compound, space group, system, theory, remark, result, expt.
B2 CoAl, Pm-3m, -, PET-OMAD-S (machine-learned potential), -, GH 114.3 GPa; VRH Young's modulus 283.0 GPa; stiffness matrix element C11 287.0 GPa; stiffness matrix element C12 126.5 GPa; stiffness matrix element C44 144.9 GPa; Poisson's ratio (Voigt–Reuss–Hill average) 0.238, Young's modulus = 294 GPa (B2)
w-boron monoarsenide, -, -, GFN1-xTB (tight binding), -, GH 132.5 GPa; VRH Young's modulus 309.7 GPa; stiffness matrix element C11 349.4 GPa; stiffness matrix element C12 73.33 GPa; stiffness matrix element C13 38.22 GPa, "BAs (cubic, F-43m): shear modulus = 128 GPa, Young's modulus = 388 GPa (single crystal)"
ordered GaP0.75As0.25, "Cm, no. 8", -, GFN1-xTB (tight binding), -, "GH 35.87 GPa; VRH Young's modulus 91.15 GPa; Poisson's ratio (Voigt–Reuss–Hill average) 0.271; theoretical Vickers hardness (Hv, empirical model) 5.416 GPa; isotropic aggregate VP 5.298 km/s; transverse elastic wave velocity in the polycrystal 2.971 km/s", -
ordered HgSe0.5Te0.5, "P3m1, no. 156", -, PET-OMat-S (machine-learned potential), -, GH 13.10 GPa; VRH Young's modulus 35.01 GPa; stiffness matrix element C11 53.72 GPa; stiffness matrix element C12 29.62 GPa; stiffness matrix element C13 22.60 GPa; stiffness matrix element C33 62.91 GPa, -
MoCoAl10, "R-3, no. 148", -, EAM (force field), doubtful: it relaxed to a cell whose proportions differ from the given one's by over 8%, GH 28.44 GPa; VRH Young's modulus 75.95 GPa; stiffness matrix element C11 131.5 GPa; stiffness matrix element C12 65.12 GPa; stiffness matrix element C13 48.76 GPa; stiffness matrix element C33 110.5 GPa, -
RbGe2AsBr2, "P-6m2, no. 187", -, r2SCAN, -, GH 14.93 GPa; VRH Young's modulus 39.12 GPa; stiffness matrix element C11 45.41 GPa; stiffness matrix element C12 26.00 GPa; stiffness matrix element C13 25.10 GPa; stiffness matrix element C33 70.45 GPa, -
layered LiRhO2, R-3m, -, PBE, -, GH 46.88 GPa; VRH Young's modulus 123.9 GPa; stiffness matrix element C11 239.9 GPa; stiffness matrix element C12 104.8 GPa; stiffness matrix element C13 61.85 GPa, -
ZrSn3S8, "P-3m1, no. 164", constrained to the ZrSn3Se8 lattice, rVV10, -, GH 12.17 GPa; VRH Young's modulus 27.90 GPa; stiffness matrix element C11 76.33 GPa; stiffness matrix element C12 15.62 GPa; stiffness matrix element C13 0.61 GPa, -
ordered Sn0.25Ge0.25Si0.5O2, "C2, no. 5", -, MACE-MPA-0 (machine-learned potential), -, GH 24.58 GPa; VRH Young's modulus 50.38 GPa, -
ordered InGa0.5Al0.5S3, "P-6m2, no. 187", -, SevenNet-0 (machine-learned potential), -, GH 19.61 GPa; VRH Young's modulus 53.90 GPa; stiffness matrix element C11 92.55 GPa; stiffness matrix element C12 71.64 GPa; stiffness matrix element C13 52.11 GPa; stiffness matrix element C33 108.0 GPa, -
hexagonal cadmium(II) telluride, "P63mc, no. 186", -, PBEsol, -, GH 14.10 GPa; VRH Young's modulus 38.05 GPa; stiffness matrix element C11 61.84 GPa; stiffness matrix element C12 34.69 GPa; stiffness matrix element C13 28.18 GPa, "CdTe (F-43m): shear modulus = 14.2 GPa; CdTe (cubic, F-43m): Young's modulus = 36.52 GPa"
Al4SeS3, Pm, -, SevenNet-l3i5 (machine-learned potential), doubtful: it relaxed to a cell whose proportions differ from the given one's by over 8%, GH 21.70 GPa; VRH Young's modulus 54.68 GPa; Poisson's ratio (Voigt–Reuss–Hill average) 0.260; isotropic aggregate VP 5.250 km/s; transverse elastic wave velocity in the polycrystal 2.990 km/s; Debye temperature ΘD from the average sound velocity 342.0 K, -
ordered Al0.5InGa0.5O3, "R3, no. 146", -, MACE-MPA-0+D3(BJ) (machine-learned potential), -, GH 83.41 GPa; VRH Young's modulus 218.1 GPa; stiffness matrix element C11 322.4 GPa; stiffness matrix element C12 146.9 GPa; stiffness matrix element C13 116.3 GPa; stiffness matrix element C33 298.6 GPa, -
barium aluminum tantalate, "Fm-3m, no. 225", -, PBEsol, -, GH 106.6 GPa; VRH Young's modulus 266.1 GPa; Poisson's ratio (Voigt–Reuss–Hill average) 0.247; isotropic aggregate VP 6.432 km/s; transverse elastic wave velocity in the polycrystal 3.726 km/s, -
chalcopyrite CdSnSb2, -, -, PBEsol, doubtful, GH 18.03 GPa; VRH Young's modulus 47.46 GPa; stiffness matrix element C11 59.40 GPa; stiffness matrix element C12 35.10 GPa; stiffness matrix element C13 34.87 GPa; stiffness matrix element C33 59.18 GPa, -
Bi2AlFeO6, "R3, no. 146", -, MACE-MPA-0 (machine-learned potential), not the ground state, GH 48.40 GPa; VRH Young's modulus 125.8 GPa; stiffness matrix element C11 220.6 GPa; stiffness matrix element C12 106.4 GPa; stiffness matrix element C13 38.21 GPa; stiffness matrix element C33 164.9 GPa, -
MgCo2O3, "P3m1, no. 156", -, PET-OMat-S (machine-learned potential), -, GH 39.71 GPa; VRH Young's modulus 107.3 GPa; stiffness matrix element C11 193.1 GPa; stiffness matrix element C12 93.67 GPa; stiffness matrix element C13 76.27 GPa; stiffness matrix element C33 205.6 GPa, -
NiZrF6, "Fm-3m, no. 225", -, MACE-MPA-0 (machine-learned potential), -, GH 38.57 GPa; VRH Young's modulus 100.3 GPa; stiffness matrix element C11 194.5 GPa; stiffness matrix element C12 28.58 GPa; stiffness matrix element C44 21.79 GPa; Poisson's ratio (Voigt–Reuss–Hill average) 0.301, -
RuMoGeSi3, P4mm, -, PET-OMat-S (machine-learned potential), -, GH 58.35 GPa; VRH Young's modulus 157.2 GPa; stiffness matrix element C11 200.2 GPa; stiffness matrix element C12 186.3 GPa; stiffness matrix element C13 105.4 GPa; stiffness matrix element C33 352.7 GPa, -
FeNiB, "Cm, no. 8", -, MACE-MPA-0 (machine-learned potential), -, GH 113.5 GPa; VRH Young's modulus 291.8 GPa, -
Ba2ZrSnO6, P4/mmm, -, MACE-MPA-0 (machine-learned potential), -, GH 82.25 GPa; VRH Young's modulus 206.5 GPa; Poisson's ratio (Voigt–Reuss–Hill average) 0.255; isotropic aggregate VP 6.250 km/s; transverse elastic wave velocity in the polycrystal 3.583 km/s; Debye temperature ΘD from the average sound velocity 480.0 K, -
rock salt potassium hydride, -, -, PBEsol, -, GH 11.16 GPa; VRH Young's modulus 26.78 GPa; stiffness matrix element C11 32.20 GPa; stiffness matrix element C12 6.17 GPa; stiffness matrix element C44 10.08 GPa, -
dipalladium silicide, "Pnnm, no. 58", -, PET-MAD-S 1.6 (machine-learned potential), -, GH 33.32 GPa; VRH Young's modulus 92.14 GPa; Poisson's ratio (Voigt–Reuss–Hill average) 0.383; isotropic aggregate VP 4.420 km/s; transverse elastic wave velocity in the polycrystal 1.925 km/s; Debye temperature ΘD from the average sound velocity 263.4 K, "Pd2Si (P-62m): Debye temperature = 337 K (calorimetric, low-temperature specific heat)"
Zn3STe2, "P3m1, no. 156", -, PET-OMat-S (machine-learned potential), -, GH 23.93 GPa; VRH Young's modulus 61.57 GPa; stiffness matrix element C11 84.68 GPa; stiffness matrix element C12 32.63 GPa; stiffness matrix element C13 25.27 GPa; stiffness matrix element C33 97.22 GPa, -